When hexagonal FeSc<sub>6</sub>Te<sub>2</sub> (P-62m) is calculated with r2SCAN, the magnetization M is 0.24 μ_B/atom.
When monoclinic CeK<sub>2</sub>MnO<sub>4</sub> (P2/c) is calculated with r2SCAN+U (remark: the magnetic order is undecided), the magnetization M is 0.00 μ_B/atom.
When monoclinic CrMgO<sub>7</sub>P<sub>2</sub> (C2) is calculated with HSE06 (remark: the magnetic order is undecided), the magnetization M is 0.00 μ_B/atom.
We ran r2SCAN on orthorhombic PbScTi<sub>2</sub> (Cmcm) and found that its magnetization M is 0.00 μ_B/atom.
When CaMg3(CO3)4 (R32) is calculated with r2SCAN, the magnetization M is 0.00 μ_B/atom.
When rhombohedral CoFe<sub>6</sub>Ge (R-3m) is calculated with r2SCAN, the magnetization M is 2.21 μ_B/atom.
When cubic GdZn<sub>2</sub> (Fd-3m) is calculated with r2SCAN, the magnetization M is 0.00 μ_B/atom.
When hexagonal Cd<sub>3</sub>Mg (P6<sub>3</sub>/mmc) is calculated with LDA, the magnetization M is 0.00 μ_B/atom.
When Cs3AuGe4 (Pmmn) is calculated with r2SCAN, the magnetization M is 0.00 μ_B/atom.
We ran r2SCAN on monoclinic Bi<sub>6</sub>O<sub>27</sub>Ru<sub>8</sub>Zn<sub>2</sub> (C2) and found that its magnetization M is 0.00 μ_B/atom.
When orthorhombic CrV<sub>5</sub> (Cmmm) is calculated with revTPSS, the magnetization M is 0.00 μ_B/atom.
We ran r2SCAN+rVV10 on SrY2O4 (Pnma) and found that its magnetization M is 0.00 μ_B/atom.
When monoclinic GeO<sub>8</sub>Se<sub>2</sub> (C2/c) is calculated with r2SCAN+rVV10, the magnetization M is 0.00 μ_B/atom.
We ran r2SCAN+rVV10 on tetragonal Ga<sub>3</sub>GeSr (I4mm) and found that its magnetization M is 0.00 μ_B/atom.
When Th3Te4 (Cmmm) is calculated with r2SCAN, the magnetization M is 0.00 μ_B/atom.
When orthorhombic Cu<sub>2</sub>S<sub>4</sub>SnTl<sub>2</sub> (Ibam) is calculated with r2SCAN+rVV10, the magnetization M is 0.00 μ_B/atom.